First-principles data

DSH gives ZrO2 (zirconium dioxide) (P42/nmc, tetragonal) a calculated band gap of 6.57 eV. Experimentally, it has a band gap of 5.8 eV (tetragonal).

rVV10 predicts that TiMo3S4Se4 (P3m1) has an electronic density of states near the Fermi level (within about 0.4 eV) of 0.165 states/eV per atom.

r2SCAN meta-GGA predicts that Ru5ZrSi4 (P4/mmm, tetragonal) (shear strain of +2.25% between the [001] and [100] directions) has an average distance from each atom to its closest neighbor of 2.509 angstrom, a shortest Zr–neighbor distance in the first coordination shell of 2.850 angstrom and a longest center-to-vertex distance in the Zr coordination polyhedron of 3.257 angstrom.

HSE06 hybrid DFT gives YS2 (yttrium disulfide) (C2/m, monoclinic) (cell parameters taken from LuS2) a K0 of 90 GPa.